DFT results

crystal; space group; functional; enthalpy of formation [eV atom⁻¹]
hexagonal InGaO3; P63/mmc; HSE; -1.79